When the (0001) surface of 2H-WS2 (P63/mmc) is calculated with RPBE, the ΔE_H (RPBE) is 2.00 eV.

We ran r²SCAN on the (021) surface of GdCo2Ni2B (Cmmm) and found that its surface formation energy is 2.00 J/m².

When O4 Sn1 Ti1 (Cmmm) is calculated with r2SCAN+U, the ρ is 5.66 g/cm^3 and the energy above the lowest-energy combination of other phases is 20 meV per atom.

When AuCN (P6mm) is calculated with evGW0, the theoretical band gap is 2.33 eV.